{"compound": "monoclinic Sr₂Ir₂GaSn₃", "space_group": "Cm, No. 8", "method": "DFT-r2SCAN", "remark": "metallic, and in good metals electrons carry most of the heat", "K/G": 1.96, "longitudinal sound velocity v_L [km/s]": 3.63, "transverse acoustic velocity [km/s]": 2.00, "Debye-averaged speed of sound [km/s]": 2.23, "T_Debye [K]": 231, "κ_L,min [W/(m K)]": 0.51}